{"formula": "VInSe4", "sg": "P2_1/c", "case": "spin-restricted", "xc": "DFT (PBE)", "remark": "doubtful: it includes the strain energy of another functional's geometry", "energy relative to the ferromagnetically initialized configuration [meV per V atom]": 174.4}
{"formula": "VPbO3", "sg": "P4mm", "case": "↑↓↑↓ spin stacking of (110) planes", "xc": "PBE+D3(BJ)", "remark": "doubtful", "energy relative to the ferromagnetically initialized configuration [meV per V atom]": -19.74}
{"formula": "VBiS4", "sg": "P-6m2", "case": "↑↓↑↓ spin stacking of (10-10) planes", "xc": "DFT (PBE)", "remark": "doubtful: it includes the strain energy of another functional's geometry", "energy relative to the ferromagnetically initialized configuration [meV per V atom]": 58.97}
{"formula": "VHfO4", "sg": "P-42_1m", "case": "spin-restricted", "xc": "DFT (PBE)", "remark": "doubtful: it includes the strain energy of another functional's geometry", "energy relative to the ferromagnetically initialized configuration [meV per V atom]": 175.8}
{"formula": "CrVO4-type PVO4", "sg": "Cmcm", "case": "spins alternating (001) planes", "xc": "LAK", "remark": "doubtful: it includes the strain energy of another functional's geometry", "energy relative to the ferromagnetically initialized configuration [meV per V atom]": 8.20}
{"formula": "NbVO4", "sg": "P-42_1m", "case": "spin-restricted", "xc": "rSCAN", "remark": "doubtful: it includes the strain energy of another functional's geometry", "energy relative to the ferromagnetically initialized configuration [meV per V atom]": 742.0}
{"formula": "VO2", "sg": "Imma", "case": "spin-restricted", "xc": "DFT (PBEsol)", "energy relative to the ferromagnetically initialized configuration [meV per V atom]": 107.5}
{"formula": "calcite-type VBO3", "case": "↑↓↑↓ spin stacking of (0001) planes", "xc": "r2SCAN meta-GGA", "remark": "doubtful: it includes the strain energy of another functional's geometry", "energy relative to the ferromagnetically initialized configuration [meV per V atom]": 40.41}